{"compound": "cubic InGa4Bi", "space_group": "F-43m, no. 216", "system": "thallium replacing gallium (Tl(Ga)), 25% Tl-doped", "method": "PBEsol+D3(BJ)", "density of states N(E) averaged over approximately EF ± 0.4 eV [states/eV per atom]": 0.454}
{"compound": "rhombohedral Li5Tl2", "space_group": "R-3m, no. 166", "system": "silver replacing thallium (Ag(Tl)), 1 out of 8", "method": "LDA", "density of states N(E) averaged over approximately EF ± 0.4 eV [states/eV per atom]": 0.351}
{"compound": "orthorhombic Zr2MoSi6", "space_group": "C222, no. 21", "system": "neutral missing silicon atom (v(Si)) (next to 3 Mo, 5 Si and 2 Zr), periodic cell with 36 atoms", "method": "r2SCAN+SOC", "density of states N(E) averaged over approximately EF ± 0.4 eV [states/eV per atom]": 0.334}
{"compound": "Ni3Sn-type Ti3In", "method": "SOGGA", "density of states N(E) averaged over approximately EF ± 0.4 eV [states/eV per atom]": 1.227}
{"compound": "tetragonal NbMo5Ir2", "space_group": "P-4m2, no. 115", "system": "neutral missing molybdenum atom (v(Mo)) (site 2 of 2), periodic cell with 32 atoms", "method": "HISS", "density of states N(E) averaged over approximately EF ± 0.4 eV [states/eV per atom]": 0.744}
{"compound": "Ti4Ru5Ga", "space_group": "P4/mmm", "system": "Al substituting for Ga, 1 in 4", "method": "r2SCAN", "density of states N(E) averaged over approximately EF ± 0.4 eV [states/eV per atom]": 0.276}
{"compound": "tetragonal RhCo3Al4", "space_group": "P4/mmm, no. 123", "system": "ruthenium replacing rhodium (Ru(Rh)), 1 out of 4", "method": "LDA", "density of states N(E) averaged over approximately EF ± 0.4 eV [states/eV per atom]": 0.426}
{"compound": "monoclinic Y6GeTe3Se2", "space_group": "C2/m, no. 12", "method": "WC", "density of states N(E) averaged over approximately EF ± 0.4 eV [states/eV per atom]": 0.418}
{"compound": "La2Ir3NiP4", "space_group": "P-4m2", "system": "neutral La vacancy, 40-atom cell", "method": "HSE06", "density of states N(E) averaged over approximately EF ± 0.4 eV [states/eV per atom]": 0.364}
{"compound": "orthorhombic FeAl6", "space_group": "Cmcm, no. 63", "system": "hafnium replacing aluminum (Hf(Al)) (site 2 of 3), 1 out of 24", "method": "HSE06", "density of states N(E) averaged over approximately EF ± 0.4 eV [states/eV per atom]": 0.270}
{"compound": "tetragonal Sc2SbO2", "space_group": "I4/mmm, no. 139", "system": "bismuth replacing antimony (Bi(Sb)), 1 out of 5", "method": "HSE06", "density of states N(E) averaged over approximately EF ± 0.4 eV [states/eV per atom]": 0.112}
{"compound": "NbZn2Al", "space_group": "P4/mmm", "system": "neutral N interstitial, 32-atom cell", "method": "OFR2", "density of states N(E) averaged over approximately EF ± 0.4 eV [states/eV per atom]": 0.291}